Q: What does r2SCAN give for ScMo$_2$ [Fd$\bar{3}$m]?
A: The ω$_p$ is 5.62 eV, the v$_F$,rms is 4.69 ×10⁵ m/s and the ρ$_0$ × λ is 7.87 ×10⁻¹⁶ Ω m².